Crystal; Symmetry; System; Theory; Remark; Strain normal to the (001) plane [%]
tetragonal scheelite lutetium niobate; -; under biaxial strain of +2.4% in the (001) plane; HSE06 hybrid DFT; -; -1.418
GaCo2Mn4Si; P-4m2; under biaxial strain of +1.2% in the (001) plane; DFT (PBEsol); doubtful; -1.321
Al5Ni4Ti; P4/mmm; under biaxial strain of +1% in the (001) plane; r2SCAN meta-GGA; -; -1.045
Pd3Cr; I4/mmm; under biaxial strain of -2.4% in the (001) plane; DFT (PBEsol); -; 2.849
Ga3Al2As5; I-4m2; -2% biaxial strain in the (001) plane; r2SCAN meta-GGA; -; 1.794
BaMoS4; I41/a; +0.8% biaxial strain in the (001) plane; HSE06 hybrid DFT; -; -0.848
TlSe-type In0.5Ga0.5Se; -; under biaxial strain of +3.6% in the (001) plane; r2SCAN meta-GGA; -; -1.226
Ru2Cu7Al3; I-4m2; +1% biaxial strain in the (001) plane; r2SCAN meta-GGA; -; -1.688
PtMnLaGe2; I-4m2; under biaxial strain of -2% in the (001) plane; DFT (PBEsol); -; 2.015
Li2MnSiSe4; I-42m; +2.25% biaxial strain in the (001) plane; HSE06 hybrid DFT; -; -2.744
Sb2InSn; P4/mmm; under biaxial strain of -1% in the (001) plane; r2SCAN meta-GGA; -; 0.295
La2P; I4/mmm; -1.5% biaxial strain in the (001) plane; r2SCAN meta-GGA; -; 0.921
fct PtCo; -; under biaxial strain of +1.5% in the (001) plane; DFT (PBEsol); -; -1.623
Zn2TiO4; P4322; -1.5% biaxial strain in the (001) plane; HSE06 hybrid DFT; -; 1.891
NpAsS; P4/nmm; under biaxial strain of +1% in the (001) plane; DFT (PBEsol); -; -0.374
Hf2OCl5; I4/mmm; -2% biaxial strain in the (001) plane; r2SCAN meta-GGA; -; 0.642